At the r2SCAN level, S incorporated on the Cl sublattice in Ca₂AsCl (P3m1, no. 156) (1 in 9) shows a substitution energy of 1.6 eV.
At the Stillinger-Weber (force field) level, Zn₂Cd₂TeSe₂S (P2, no. 3) shows a compression modulus of 62 GPa.
According to PBE, a (112̄0)-oriented surface of ordered LiCl₀.₆Br₀.₄ (R3̄m, no. 166) (3.6 Å film) has a VBM depth below vacuum of 6.8 eV.
According to rev-vdW-DF2, a (101̄0)-oriented surface of ω-Ti (6.6 Å film) has an electronic DOS in a window of about ±0.2 eV centered on the Fermi energy of 1.817 states/eV per atom.
According to LDA, Cu substituting for Co in fluorite-type CoSi2 (Fm-3m) (1 in 8) has a substitution energy of 1.5 eV.
According to PET-OMat-S (machine-learned potential), a (010)-oriented surface of ordered PdGe₀.₅Si₀.₅ (Pmc2₁, no. 26) (12.3 Å film) has an E_surf of 1.3 J/m2.
According to revPBE+D3(BJ), a 2D slab of Bi₂InSbS₂Te₄ (remark: doubtful) has a VBM depth below vacuum of 5.2 eV.
At the HSE06@PBE level, Ga₂Al₂GeO₈ (C2/m, no. 12) shows a computed widest DOS gap near the Fermi level E_F of 4.948 eV and a computed energy separation between the highest filled and lowest empty states of 4.948 eV.